Computed values

## HfZrN2 (space group P-6m2), (11-20) surface, 9.4 Å film
DFT-PBEsol results
mean nearest-neighbour (NN) spacing: 2.170 Å
distance between the top and bottom atomic planes of the slab: 7.858 Å
min. internuclear distance: 2.065 Å

## L10 NiPt (110), 7.7 Å thick film
DFT-PBE results
mean nearest-neighbour (NN) spacing: 2.593 Å
distance between the top and bottom atomic planes of the slab: 5.703 Å
min. internuclear distance: 2.579 Å

## rhombohedral ZnSnBr₆ (space group R3), isolated sheet, 1-layer slab
PBE+D3(BJ) results
mean nearest-neighbour (NN) spacing: 2.633 Å
thickness between the outermost atoms: 3.057 Å
cell length a: 6.602 Å

## orthorhombic FeNiB₂ (110) (space group Amm2), 5.2 Å thick film
DFT-PBEsol results
mean nearest-neighbour (NN) spacing: 1.923 Å
distance between the top and bottom atomic planes of the slab: 4.058 Å
min. internuclear distance: 1.782 Å

## tetragonal CoAgCu (110) (space group I4mm), 3.7 Å thick film
DFT (LDA) results
mean nearest-neighbour (NN) spacing: 2.376 Å
distance between the top and bottom atomic planes of the slab: 2.138 Å
min. internuclear distance: 2.247 Å

## LaPt₂GeSi, (010)-oriented slab, ~11 Å thick ({100} of the parent tetragonal lattice), outermost La replaced by Lu
DFT-PBEsol results
mean nearest-neighbour (NN) spacing: 2.559 Å
thickness between the outermost atoms: 9.254 Å
first-neighbor distance from a substitutional site to the film's host atoms: 2.955 Å

## MnAu2 (space group I4/mmm), (001) surface, 12.9 Å film
DFT-PBEsol results
mean nearest-neighbour (NN) spacing: 2.739 Å
distance between the top and bottom atomic planes of the slab: 11.37 Å
min. internuclear distance: 2.730 Å

## tetragonal Nb₂CrFe (110) (space group P4/mmm), 8.6 Å thick film
DFT-PBEsol results
mean nearest-neighbour (NN) spacing: 2.545 Å
distance between the top and bottom atomic planes of the slab: 6.516 Å
min. internuclear distance: 2.452 Å